First-principles data

| Formula | Functional | Depth of the first electron [eV] | Relaxation energy of the first electron [eV] | Binding energy [eV] |
|---|---|---|---|---|
| vacant triply coordinated oxygen site next to one Ti and one Y atom in HfO<sub>2</sub> with Δμ(O) set to −4.15 eV | VASP (PBEsol, Makov-Payne) | 1.25 | 0.951 | 1.34 |